Computed values

Q: What does PBE give for a free-standing 2D crystal of Sb3GaSe4Te2 (+1.5% equibiaxial in-plane strain) (remark: doubtful)?
A: The EA is 4.60 eV.

Task: estimate the PBEsol result for SnSi2 [P6/mmm, #191].
Answer: formation energy per atom 0.35 eV atom⁻¹

Task: estimate the GFN1-xTB (tight binding) result for ordered WS0.5Se1.5 [Pmn2_1, #31] (remark: doubtful).
Answer: average electron effective mass 0.61 m_e

Task: estimate the SevenNet-l3i5 (machine-learned potential) result for Cd4HgTe5 [Imm2] (+0.5% uniaxial strain along [100]).
Answer: volume 36.6 Å³ per atom

Q: What does LDA give for L1₁-ordered PtCu (remark: doubtful)?
A: The density of states N(E) averaged over approximately EF ± 0.2 eV is 0.420 states/eV per atom.

Task: estimate the r²SCAN+rVV10 result for Mn2AsCl [P3m1, #156] (remark: not the ground state).
Answer: magnetization M 2.38 μB/atom

Task: estimate the SevenNet-l3i5 (machine-learned potential) result for L10 PtZn ((001)-plane biaxial strain: +1%, cell clamped out of plane).
Answer: E(ε) − E(0) 3.594 meV/atom and mean in-plane stress σ∥ (positive = tensile) 3.814 GPa

Task: estimate the LDA result for vanadium(IV) oxide(R) (-2% strain applied along the [001] axis).
Answer: magnetization M 0.00 μB/atom